r2SCAN meta-GGA predicts that rhombohedral ScSnO2(01-12) in #166 (terminated by O over ScSn) has a workfunction of 3.83 eV.
r2SCAN meta-GGA gives orthorhombic Ir2Zn2B(010) in #63 (terminated by 2 Zn over Zn) a workfunction of 3.74 eV.